DFT-HSE06 predicts that YAsS₃ (Ama2) has a theoretical bandgap of 2.3 eV.
DFT-r2SCAN gives HfPt₆Al (P4/mmm) (remark: metallic, and in good metals electrons carry most of the heat) a B/G of 2.55, a longitudinal sound velocity v_L of 4.50 km/s, a sound velocity v_T (shear mode) of 2.29 km/s, an average acoustic velocity of 2.56 km/s, a Θ_D of 306 K and a κ_ph,min of 0.82 W m-1 K-1.